Simulation summary

polar orthorhombic (Pca21) Hf0.5Zr0.5O2 with Sr on 6.25% of the cation sites and compensating vacancies on 3.12% of the O sites, (111) film at 0% biaxial strain, one quasi-random Hf15Zr15Sr2O62 cell, single domain, axis 1 the long one and 3 along the polarization as counted from fluorite | DFT-LDA (remark: not checked against measurements) | effective thin-film piezoelectric coefficient d33,f (substrate-clamped, along the surface normal): -2.78 pm/V
gaseous CdI2⁺, doublet, cation of: cadmium diiodide | ωB97X-D3(BJ) | zero-point vibrational energy (ZPVE): 0.030 eV
BOF₂⁻(g) → BOF⁻(g) + F(g) | ωB97M-V//ωB97X-D3(BJ) (remark: not checked against measurements) | dissociation energy D_0: 6.91 eV
wurtzite GaN alloyed with Y at 33.3% of the cation sites, (0001) film at +1% biaxial strain, one quasi-random Ga32Y16N48 cell, uniform polarization reversal through the layered hexagonal structure | r²SCAN+rVV10 (remark: this method missed its lab check; real films switch at far lower fields) | forward intrinsic coercive field (maximum-slope estimate from the switching path): 26.0 MV/cm | theoretical intrinsic coercivity from the steepest slope of the polarization-reversal path, backward: 26.2 MV/cm